Computed values

With r2SCAN+rVV10, we obtain for ordered Hg₀.₂₅Cd₀.₇₅Te in I4̄2m, tetragonal a density of 6.28 g/cm³, an energy above competing phases of 3 meV/atom and a cohesive energy of 2.25 eV/atom.
With r²SCAN, we obtain for Sm₂Zr₂O₅S₂ in I4/mmm, tetragonal a density of 5.53 g/cm³ and an energy above competing phases of -1 meV/atom.
With optB86b-vdW, we obtain for Ga₄Sb₃Se₄ in P312, trigonal a density of 4.91 g/cm³ and an energy above competing phases of 60 meV/atom.
Calculations on Mg3V9O16 in P-4m2 with r²SCAN yield a density of 4.41 g/cm³, an energy above competing phases of 5 meV/atom and a cohesive energy of 6.02 eV/atom.
With r²SCAN, we obtain for BaSc₆Ir₆Al₂Sb₂ in P4̄m2, tetragonal a density of 9.19 g/cm³, an energy above competing phases of 36 meV/atom, a cohesive energy of 5.87 eV/atom and a states at Fermi level of 0.10 per eV per atom.
Calculations on cubic YHO in F-43m with r²SCAN yield a density of 4.79 g/cm³, an energy above competing phases of -33 meV/atom and a cohesive energy of 5.60 eV/atom.
With r²SCAN, we obtain for AcNiAl in P4/nmm, tetragonal a density of 7.26 g/cm³, a cohesive energy of 4.33 eV/atom and a states at Fermi level of 0.727 per eV per atom.
With r²SCAN, we obtain for TaWFeCoGeSi in P1, triclinic a density of 11.03 g/cm³ and a cohesive energy of 5.92 eV/atom.